{"formula": "YZr5N8", "sg": "I-4", "xc": "r2SCAN, for its lowest face", "γ_s [J m-2]": 1.41}
{"formula": "KNaSi10O21", "sg": "P2/c", "xc": "r2SCAN+rVV10", "calculated band gap [eV]": 5.3}
{"formula": "AcVO4", "sg": "No. 62", "case": "no spin", "xc": "DFT (r2SCAN)", "ΔE_f [eV per atom]": -3.3}
{"formula": "Ti9Ge2N8", "sg": "No. 194", "xc": "DFT (r2SCAN)", "magnetization M [μB/atom]": 0.0}